Calculated properties

evGW0@r2SCAN gives Cs2Cd2BrCl5 (space group Cm) (on the lattice of Cs2Pb2BrCl5) a computed band gap of 5.2 eV. HSE06 predicts that V6CuPd (space group Pm-3) has a volume of 13 Å³ per atom. PBEsol gives Cu4Zn2Si2Se7S (space group Pm) a bulk modulus of 75 GPa. MACE-MPA-0 (machine-learned potential) gives MgAu2Se4 (space group I41/a) a lowest optical phonon at the zone centre (negative if imaginary) of -65.89 cm⁻¹. PBEsol predicts that Sc3AgGa2 (space group P4/mmm) has a bulk modulus of 88 GPa. HSE06 predicts that chalcopyrite CdSiAs2 (space group I-42d) has a computed band gap of 1.5 eV. Experimentally, CdSiAs2 (I-42d) has a band gap of 1.55 eV (chalcopyrite, at Γ). PBEsol predicts that SrCa2SnO (space group P4/mmm) (remark: doubtful: the cell and its end members may not have kept one structure) has an energy of mixing from Ca3SnO and Sr3SnO in the Pm-3m structure of 23.01 meV/atom. HSE06 gives SnGeSi6 (space group Pmm2) (+1.5% shear strain between [010] and [001]) a lowest optical phonon at the zone centre (negative if imaginary) of 78.13 cm⁻¹. PET-OMAD-S (machine-learned potential) gives BaCdSn (space group P63/mmc) a shear modulus (Hill average) of 21.87 GPa, a Young's modulus (Hill average) of 53.15 GPa, an elastic constant C11 of 85.26 GPa, an elastic constant C12 of 18.47 GPa, an elastic constant C13 of 22.73 GPa and an elastic constant C33 of 26.56 GPa. r²SCAN predicts that KBaSrO6I (space group R3) has a bulk modulus of 47 GPa. SevenNet-l3i5 (machine-learned potential) gives LiLuNiSn (space group F-43m) a volume of 17 Å³ per atom. PBEsol predicts that RbLiS (space group P-6m2) has a lowest optical phonon at the zone centre (negative if imaginary) of 111.1 cm⁻¹, a mean lattice thermal conductivity at 300 K of 2.540 W/(m K), a lattice thermal conductivity across the c axis at 300 K of 2.923 W/(m K), a lattice thermal conductivity along the c axis at 300 K of 1.774 W/(m K) and a mean lattice thermal conductivity at 300 K with a single isotope of each element of 2.599 W/(m K).